First-principles data

perovskite VLaO3 in No. 62, +1% biaxial strain in the (001) plane, other dimensions held; SevenNet-0 (machine-learned potential); energy relative to the unstrained cell: 2.358 meV/atom; mean in-plane stress, positive in tension: 2.933 GPa
TiZrBa2O6 in No. 123, +1.5% uniaxial strain along [110]; r2SCAN meta-GGA; energy relative to the unstrained cell: 2.366 meV/atom; uniaxial stress, positive in tension: 3.881 GPa
PbSi3C4 in No. 156, +1.5% uniaxial strain along [11-20]; MACE-MPA-0 (machine-learned potential); energy relative to the unstrained cell: 2.413 meV/atom; uniaxial stress, positive in tension: 4.114 GPa
PbTiO3 in Amm2, +1.5% biaxial strain in the (001) plane, other dimensions held; SevenNet-l3i5 (machine-learned potential); energy relative to the unstrained cell: 5.354 meV/atom; mean in-plane stress, positive in tension: 4.212 GPa
ordered ZnS0.5Se0.5 in No. 160, +1.5% uniaxial strain along [1-100]; DFT (PBE); energy relative to the unstrained cell: 1.078 meV/atom; uniaxial stress, positive in tension: 1.223 GPa
Mn2Fe3 in Fmmm, -1.2% biaxial strain in the (001) plane; MACE-MPA-0 (machine-learned potential); energy relative to the unstrained cell: 2.717 meV/atom; mean in-plane stress, positive in tension: -3.362 GPa
YCs2AsSe in No. 187, -1% biaxial strain in the (0001) plane; DFT-LDA; energy relative to the unstrained cell: 2.252 meV/atom; mean in-plane stress, positive in tension: -0.868 GPa
ZrSi5N8 in Pm, +3% biaxial strain in the (010) plane; GFN1-xTB (tight binding); energy relative to the unstrained cell: 20.62 meV/atom; mean in-plane stress, positive in tension: 9.032 GPa
In6PAs5 in Cm, -4.5% biaxial strain in the (100) plane; MACE-MPA-0 (machine-learned potential); energy relative to the unstrained cell: 22.82 meV/atom; mean in-plane stress, positive in tension: -2.867 GPa
Hf2SrBaO6 in No. 121, +2% biaxial strain in the (110) plane, other dimensions held; DFT (PBE); energy relative to the unstrained cell: 12.82 meV/atom; mean in-plane stress, positive in tension: 6.957 GPa
Co9WTaTi in No. 156, -1.2% uniaxial strain along [0001]; PET-OMat-S (machine-learned potential); energy relative to the unstrained cell: 2.085 meV/atom; uniaxial stress, positive in tension: -4.883 GPa
TaLa2SbO8 in No. 8, +1% biaxial strain in the (010) plane; r2SCAN meta-GGA (remark: doubtful: it includes the strain energy of another functional's geometry); energy relative to the unstrained cell: 0.202 meV/atom